Simulation summary

formula & symmetry & system & experimental value & functional & remark & result \\
\hline
Ga5AlN6 & R3 & [0001] axis strained uniaxially by -0.8% & - & DFT-PBE & - & directional harmonic mean hole mass ⟨1/mh*⟩⁻¹ 0.461 m_0; strain energy per atom 0.805 meV/atom; uniaxial stress (+ tensile, − compressive) -2.656 GPa \\
ZrGeO4 & Cmmm & - & - & DFT (LDA) & - & directional harmonic mean hole mass ⟨1/mh*⟩⁻¹ 1.727 m_0 \\
AlBN2 & Cm & biaxial ε∥ = -1%, (001) plane & - & PW91 & doubtful & directional harmonic mean hole mass ⟨1/mh*⟩⁻¹ 0.942 m_0 \\
AlScO3 & Pm-3m & - & - & DFT (LDA) & - & directional harmonic mean hole mass ⟨1/mh*⟩⁻¹ 0.623 m_0 \\
Sr2HfTiO6 & I4/m & - & - & DFT-PBEsol & doubtful & directional harmonic mean hole mass ⟨1/mh*⟩⁻¹ 2.015 m_0 \\
YAlO3 & Imma & [001] axis strained uniaxially by +0.75% & - & DFT-PBE & - & directional harmonic mean hole mass ⟨1/mh*⟩⁻¹ 0.996 m_0; strain energy per atom 0.648 meV/atom; uniaxial stress (+ tensile, − compressive) 2.677 GPa \\
Sc2CS & P3m1 & - & - & DFT-PBE & doubtful & directional harmonic mean hole mass ⟨1/mh*⟩⁻¹ 1.492 m_0 \\
Cd2TeSe & P-4m2 & under biaxial strain of -3.6% in the (110) plane, other dimensions fixed & - & DFT (r2SCAN) & - & directional harmonic mean hole mass ⟨1/mh*⟩⁻¹ 0.226 m_0; strain energy per atom 27.08 meV/atom; direction-averaged in-plane stress σip (positive for tension) -4.076 GPa \\
In6P5As & C222 & biaxial ε∥ = +1.2%, (001) plane & - & r2SCAN+D3(BJ) & - & directional harmonic mean hole mass ⟨1/mh*⟩⁻¹ 0.134 m_0 \\
SnHfS4 & P-3m1 & in the SnPtS4 lattice & - & PBE+D3(BJ) & - & directional harmonic mean hole mass ⟨1/mh*⟩⁻¹ 0.492 m_0 \\
Cs3Bi7Se12 & Cm & under uniaxial strain of +2% in the [100] direction, other dimensions fixed & - & DFT-PBEsol & - & directional harmonic mean hole mass ⟨1/mh*⟩⁻¹ 0.327 m_0; strain energy per atom 1.705 meV/atom; uniaxial stress (+ tensile, − compressive) 0.835 GPa \\
trigonal Se & P3121 & - & hole mass = 1.4 m_e (trigonal, density-of-states) & LAK & - & directional harmonic mean hole mass ⟨1/mh*⟩⁻¹ 0.418 m_0 \\
KNa2AsO4 & I-42m & - & - & DFT-PBEsol & doubtful & directional harmonic mean hole mass ⟨1/mh*⟩⁻¹ 4.274 m_0 \\
GaAl2P2As & Imm2 & - & - & DFT-PBE & - & directional harmonic mean hole mass ⟨1/mh*⟩⁻¹ 0.258 m_0 \\
BaSrTi2O6 & Pmm2 & under uniaxial strain of +2.25% in the [100] direction, other dimensions fixed & - & DFT-PBEsol & doubtful & directional harmonic mean hole mass ⟨1/mh*⟩⁻¹ 1.152 m_0 \\
CdZn4S4Se & R3m & biaxial ε∥ = +1.5%, (0001) plane & - & DFT-PBEsol & - & directional harmonic mean hole mass ⟨1/mh*⟩⁻¹ 0.322 m_0; strain energy per atom 3.514 meV/atom; direction-averaged in-plane stress σip (positive for tension) 1.941 GPa \\
SnGe2SiO8 & Cmm2 & biaxial ε∥ = -2%, (001) plane & - & DFT-PBE & - & directional harmonic mean hole mass ⟨1/mh*⟩⁻¹ 1.371 m_0; strain energy per atom 9.522 meV/atom; direction-averaged in-plane stress σip (positive for tension) -7.501 GPa \\
Sr2TiN2I2 & I4/mmm & at 10 GPa & - & DFT-PBEsol & doubtful: the gap is so narrow that the bands may be inverted & directional harmonic mean hole mass ⟨1/mh*⟩⁻¹ 1.150 m_0 \\
YTaO4 & Cmmm & - & - & DFT (r2SCAN) & - & directional harmonic mean hole mass ⟨1/mh*⟩⁻¹ 2.314 m_0 \\
Ti3N2O3 & Cmc21 & biaxial ε∥ = +0.8%, (001) plane & - & AM05 & - & directional harmonic mean hole mass ⟨1/mh*⟩⁻¹ 1.744 m_0 \\
Cs2FBr & P4/mbm & - & - & DFT-PBEsol & - & directional harmonic mean hole mass ⟨1/mh*⟩⁻¹ 1.025 m_0 \\
GaAlAs2 & Cm & - & - & DFT-PBEsol & - & directional harmonic mean hole mass ⟨1/mh*⟩⁻¹ 0.184 m_0 \\
γ-P3N5 & - & - & - & DFT-PBEsol & doubtful & directional harmonic mean hole mass ⟨1/mh*⟩⁻¹ 1.002 m_0 \\
In2SeS & Pmn21 & under biaxial strain of +1.6% in the (001) plane, other dimensions fixed & - & PBE+D3 & - & directional harmonic mean hole mass ⟨1/mh*⟩⁻¹ 0.621 m_0 \\